| formula | symmetry | system | theory | remark | overall reaction energy per removed atom [eV] |
|---|---|---|---|---|---|
| periodic bulk crystal of ZrF<sub>4</sub> | C2/c | etch reaction ZrF4(s) + 2 CH3COOH(g) → ZrF2(CH3COO)2(g) + 2 HF(g) | ωB97M-V//r²SCAN+rVV10 | only r2SCAN+rVV10 has a lab check's verdict | 2.75 |
| MnCl2(10-14) | - | reaction Mn* + 2 Cl* + Hacnac(g) → Mn vacancy + MnCl(acnac)(g) + HCl(g) (acnac = 4-iminopent-2-en-2-olate) at a top Mn atom (originally bonded to 5 Cl), 1.58 nm² cell | ωB97M-V//r²SCAN+rVV10 | r2SCAN+rVV10 missed its lab check on which materials etch | 2.98 |
| fluorinated m-HfO<sub>2</sub>(-111), F areal density 18.3 × 10¹⁴ cm⁻² | - | reaction Hf* + 4 F* + NH3(g) → Hf vacancy + HfF4(NH3)(g) at a top Hf atom (originally bonded to 6 F; already out on the surface, 6.3 Å from its lattice site), in a rebuilt form of the surface, 1.31 nm² cell | HSE06-D3(BJ)//r²SCAN+rVV10 | not checked against measurements; the surface has many rebuilt forms, and lower ones may exist; the surface is metastable, as it has a lower form | 1.40 |
| periodic bulk crystal of CaF<sub>2</sub> | Fm-3m | etch reaction CaF2(s) + 2 C2H6(g) → Ca(C2H5)2(g) + 2 HF(g) | r²SCAN+rVV10 | - | 10.42 |
| periodic bulk crystal of LaCl<sub>3</sub> | P63/m | etch reaction LaCl3(s) + 3 CF3COOH(g) → La(CF3COO)3(g) + 3 HCl(g) | HSE06-D3(BJ)//r²SCAN+rVV10 | only r2SCAN+rVV10 has a lab check's verdict | 3.26 |
| fluorine-passivated α-Al<sub>2</sub>O<sub>3</sub>(0001) with 10.2 fluorine atoms per nm² | - | reaction Al* + 3 F* + 2 NH3(g) → Al vacancy + AlF(NH2)2(g) + 2 HF(g) at a top Al atom (originally bonded to 3 F and 3 O), in a rebuilt form of the surface, 1.37 nm² cell | ωB97M-V//r²SCAN+rVV10 | r2SCAN+rVV10 missed its lab check on which materials etch; the surface has many rebuilt forms, and lower ones may exist | 6.47 |
| CoCl<sub>2</sub>(10-14) carrying one additional CoCl<sub>2</sub> formula unit | - | reaction Co* + 2 Cl* + 2 HCOOH(g) → Co(HCOO)2(g) + 2 HCl(g) at the added Co atom (originally bonded to 4 Cl), 1.49 nm² cell | HSE06-D3(BJ)//r²SCAN+rVV10 | r2SCAN+rVV10 missed its lab check on which materials etch | 1.84 |
| α-AlF<sub>3</sub>(01-12), 5c site | - | reaction Al* + 3 F* + 3 iPrOH(g) → Al vacancy + Al(OiPr)3(g) + 3 HF(g) at a top Al atom (originally bonded to 5 F), 1.92 nm² cell | r²SCAN+rVV10 | this method missed its lab check on which materials etch | 7.18 |